First-principles data

According to B3LYP-D4/C-PCM, the third intermediate in the aqueous cleavage of the Si-O bond of Si(OH)F2-OH by HF2⁻ (3 further explicit waters, etchant at 1 mol/L, associative path; at this point: adduct) has a silicon–oxygen separation along the bond to the leaving group of 1.872 Å.
At the B3LYP-D4/C-PCM level, the first intermediate in the aqueous cleavage of the Si-O bond of Si(OH)3-OH by HF2⁻ (6 further explicit waters, etchant at 1 mol/L, associative path; at this point: adduct) shows a silicon–oxygen separation along the bond to the leaving group of 1.744 Å, an internuclear separation R(Si–F) of the new bond of 1.759 Å and an angle between the newly bound group and the leaving group at the reaction center of 178 deg.
At the B3LYP-D4/C-PCM level, the second intermediate of Si-O bond breaking in the aqueous etching of SiO2 by HF (modeled with the Si(OH)F2-OSiH3 cluster) (6 further explicit waters, etchant at 1 mol/L, associative path; at this point: adduct) shows a silicon–oxygen separation along the bond to the leaving group of 1.867 Å.
According to B3LYP-D4/C-PCM, the second intermediate in the aqueous cleavage of the Si-O bond of Si(OH)2-O in the ring Si(OH)2O(SiH2O)2 (a cluster model of strained SiO2) by HF with HCl (3 further explicit waters, etchant at 1 mol/L, its parts already together, associative path; at this point: adduct) has a silicon–oxygen separation along the bond to the leaving group of 1.777 Å, an internuclear separation R(Si–F) of the new bond of 1.721 Å and an angle between the newly bound group and the leaving group at the reaction center of 174 deg.
At the B3LYP-D4/C-PCM level, the first intermediate in the aqueous cleavage of the Si-O bond of Si(OH)3-OSi(OH)2F (a cluster model of SiO2) by H3PO4 (3 further explicit waters, etchant at 1 mol/L, associative path; at this point: adduct) shows a silicon–oxygen separation along the bond to the leaving group of 1.644 Å.
At the ωB97X-D3(BJ) level, the transition state of the gas-phase ligand exchange Rh(hfac)(CO)2 + Si2H6 → RhH(CO)2 + CF3C(O)CHC(CF3)OSiH2SiH3 (singlet path, step 2 of 2; hfac: hexafluoroacetylacetonate) shows a d(Si–O) for the bond formed by the reaction of 1.94 Å and a MBO of the Si–O bond that forms in the reaction of 0.50.
According to B3LYP-D4/C-PCM, the second transition state in the aqueous cleavage of the Si-O bond of Si(OH)3-OSO2OH (a cluster model of SiO2 in sulfuric acid) by HO2⁻ (keeping its O-O bond) (3 further explicit waters, etchant at 1 mol/L, associative path; at this point: 2 H transfers) has a silicon–oxygen separation along the bond to the leaving group of 1.823 Å and an unsigned wavenumber of the imaginary mode of 449 cm⁻¹.
At the B3LYP-D4/C-PCM level, the second transition state in the aqueous cleavage of the Si-O bond of SiF3-OSn(OH)3 (a cluster model of a silicate of Sn) by OH⁻ (3 further explicit waters, etchant at 1 mol/L, associative path; at this point: 2 H transfers) shows a silicon–oxygen separation along the bond to the leaving group of 1.652 Å and an unsigned wavenumber of the imaginary mode of 466 cm⁻¹.
At the B3LYP-D4/C-PCM level, the intermediate in the aqueous cleavage of the Si-O bond of Si(OH)-O at a bridgehead of the cage Si(OSiH2O)3SiH (a cluster model of SiO2) by water (helped by H3PO4) (3 further explicit waters, etchant at 1 mol/L, associative path; at this point: adduct) shows a silicon–oxygen separation along the bond to the leaving group of 1.806 Å.
At the B3LYP-D4/C-PCM level, the first transition state in the aqueous cleavage of the Si-O bond of Si(OSiH3)(OH)F-OSiH3 (a cluster model of SiO2) by HF with H3PO4 (3 further explicit waters, etchant at 1 mol/L, its parts already together, associative path; at this point: Si-F forms and H transfer) shows a silicon–oxygen separation along the bond to the leaving group of 1.625 Å, an unsigned wavenumber of the imaginary mode of 229 cm⁻¹, a Si···F distance for the bond being formed of 2.198 Å and an attack angle relative to the bond to the leaving group of 82 deg.
At the B3LYP-D4/C-PCM level, the intermediate in the aqueous cleavage of the Si-O bond of Si(OSiH3)F2-OSiH3 (a cluster model of SiO2) by acid hydrolysis with H3O⁺ (no further explicit waters, etchant at 1 mol/L, associative path; at this point: adduct) shows a silicon–oxygen separation along the bond to the leaving group of 1.841 Å.
According to B3LYP-D4/C-PCM, the second intermediate in the aqueous cleavage of the Si-O bond of Si(OH)3-OH by water (helped by NH3) (3 further explicit waters, etchant at 1 mol/L, associative path; at this point: adduct) has a silicon–oxygen separation along the bond to the leaving group of 1.782 Å.
At the ωB97X-D3(BJ) level, the gas-phase protolysis SiH2(OCH3)2 + H2 → SiH3OCH3 + CH3OH shows a d(Si-O) for the reacting bond of reactant 1 of 1.64 Å, a Mayer bond order in reactant 1 of the Si–O bond involved in the reaction of 1.16, a q(Si) (Hirshfeld, reactant 1) of 0.44 e, a hydrogen-hydrogen internuclear separation in the reacting bond of the second reactant of 0.76 Å and a Mayer bond order for the H-H bond of the second reactant that undergoes reaction of 1.00.
At the ωB97X-D3(BJ) level, the gas-phase formation of Si(NHNH2)(OCH3)3 and CH3OH from Si(OCH3)4 and N2H4 by protonolysis shows a d(Si-O) for the reacting bond of reactant 1 of 1.63 Å, a Mayer bond order in reactant 1 of the Si–O bond involved in the reaction of 1.21, a q(Si) (Hirshfeld, reactant 1) of 0.55 e, a length of the reacting H–N bond in the second reactant of 1.02 Å and a Mayer bond order in reactant 2 of the H–N bond involved in the reaction of 0.99.
At the ωB97X-D3(BJ) level, the reactant complex of the gas-phase silylation Cu(P(CH3)3)(acac) + Si2H6 → Cu(P(CH3)3)(SiH3) + SiH3OC(CH3)(CHC(CH3)(O)) (singlet; acac: acetylacetonate) shows a d(Si–O) for the bond formed by the reaction of 2.83 Å and a MBO of the Si–O bond that forms in the reaction of 0.04.
At the B3LYP-D4/C-PCM level, the first intermediate in the aqueous cleavage of the Si-O bond of Si(OH)3-OH by water (helped by NH3) (3 further explicit waters, etchant at 1 mol/L, associative path; at this point: adduct) shows a silicon–oxygen separation along the bond to the leaving group of 1.690 Å.